r2SCAN predicts that Cu10MgSr (Pmmm) has a lattice constant a of 4.023 Å, a lattice constant b of 5.007 Å and a lattice constant c of 8.691 Å. r2SCAN predicts that Au_Ag in Al9Ag2Ti (P4/mmm) (1 of 8 replaced) has a substitution energy of -0.72 eV. PBEsol gives AlGaRhRuTa2 (Amm2) (remark: doubtful: it relaxed to a cell whose proportions differ from the given one's by over 8%) a calculated band gap of 0.00 eV. r²SCAN+D4 gives InCdPSe (11-20) (R3m) (10.5 Å thick) an ionization energy of 5.68 eV. PBEsol gives the (010) surface of Ca2ScSbO6 (P21/c) (8.5 Å film) an ionization energy of 6.20 eV. PBEsol predicts that Gd2Si2O7 (010) (P21/c) (16.5 Å thick) has an ionization energy of 6.14 eV. PBEsol gives VCo2Ge2 (I4/mmm) a density of states within about 0.4 eV of the Fermi level of 1.115 states/eV per atom, a spin polarisation near the Fermi level of 11.46 % and a largest spin moment on one atom of 0.680 μB. PBEsol predicts that Hf substituting for Sc in ScCuIn (P63/mmc) (1 in 12) has a density of states within about 0.4 eV of the Fermi level of 0.676 states/eV per atom. MS2 gives InSO3H (P-1) (remark: doubtful: it includes the strain energy of another functional's geometry) an energy of formation of -0.94 eV/atom. r²SCAN+rVV10 gives a sheet of MgPbBr4 (P2/m) (1 layer) an electron affinity of 3.44 eV. HSE06 predicts that Pb3Mg2S3Se2 (11-20) (R3m) (4.0 Å thick) has an electron affinity of 2.64 eV. HISS gives neutral antisite vanadium on the W sublattice (14-fold site) in W5V4 (I4/mmm) (27-atom host supercell) a density of states within about 0.4 eV of the Fermi level of 0.727 states/eV per atom. HSE06 predicts that Cu_Zn in ZnAuCsTe2 (C2/m) (1 of 6 replaced) (remark: doubtful: it includes the strain energy of another functional's geometry) has a substitution energy of 1.52 eV. r2SCAN gives Sc4FeZn3 (P4/mmm) a lowest optical phonon at the zone centre (negative if imaginary) of 80.47 cm⁻¹. WC predicts that Hf2FeIr2CoGa2 (P-4m2) has a density of states within about 0.4 eV of the Fermi level of 0.415 states/eV per atom, a spin polarisation near the Fermi level of -1.24 % and a largest spin moment on one atom of 0.920 μB. vdW-DF-cx predicts that Cu2Hf (110) (I4/mmm) (11.5 Å thick) (remark: doubtful: it includes the strain energy of another functional's geometry) has a surface energy of 1.86 J/m2.